formula; space group; experiment; theory; result
hexagonal lanthanum fluorocarbonate (La(CO₃)F); P6̄2m; La(CO3)F (bastnäsite): bulk modulus 105 GPa (single crystal, 298 K, third-order Birch-Murnaghan fit to 11.3 GPa, single-crystal X-ray diffraction); DFT (r2SCAN); K_0 113 GPa
CoMnSc2O6; P21/c; -; hybrid DFT (HSE06); computed bandgap 2.79 eV
rhombohedral Y₈GaGe₃Se₄; R3̄m; -; r²SCAN+rVV10; "Re(ε) at 633 nm 3.6; ε″(633 nm) 8.9"
monoclinic barium americate (BaAmO₃); C2/c; -; DFT (r2SCAN); absolute value of the spin moment μ_S at the Am site (SOC included) 4.40 μ_B
monoclinic Li₄Mn₃V(PO₄)₄; Pm; -; r²SCAN+U; "B/G ratio 1.90; longitudinal sound velocity v_L 6.77 km/s; shear-wave speed c_s 3.77 km/s; mean sound velocity v_m 4.19 km/s; Debye temperature (Θ_D) 567 K; κ_min 1.6 W/m·K"
rhombohedral sodium actinium uranium sulfide NaAc₂US₆; R3; -; r²SCAN+rVV10; "electron DOS effective mass 12 mₑ; N_C (300 K) 1.1e+21 cm⁻³; energy difference from the first conduction band to the next with the same spin 0.02 eV; m_dh* 26 mₑ; effective density of states in the valence band at 300 K 3.4e+21 cm⁻³; E(VB) − E(VB−1) in the spin channel of the valence-band maximum 0.65 eV"
trigonal strontium platinum ruthenium oxide SrPtRuO₆; P312; -; DFT (r2SCAN); "unscreened Drude plasma frequency ħω_p 1.25 eV; smallest principal value of unscreened ħω_p 0.66 eV; first (lowest) plasmon energy 0.63 eV; transparency window width above the plasmon energy 0.00 eV; solar absorptance of an opaque sample 76 %; visible transmittance T_vis at a film thickness of 10 nm 81 %"
trigonal intermetallic TaCo₃Ga₂; P3̄m1; -; DFT (r2SCAN); density of states at the Fermi level 0.22 per eV per atom
Ni5O8; C2/m; -; r²SCAN+U; "electron effective mass at 23° from the normal to the ab plane 0.97 mₑ; electron m* (∥ b) 2.5 mₑ; conduction-band effective mass at 23° from the a axis 3.7 mₑ"
monoclinic Sc₆Si₂BiSe₃; C2/m; -; DFT (r2SCAN); density of states at the Fermi level 0.24 per eV per atom
rhombohedral intermetallic Sc₄Pt₃Ag; R3̄m; -; DFT (r2SCAN); "wavelength at the reflectance minimum 440 nm; reflectance at the dip 20 %"
monoclinic intermetallic Y₅Ni; C2/m; -; DFT (r2SCAN); ρλ product along the least favorable axis 61.7 ×10⁻¹⁶ Ω m²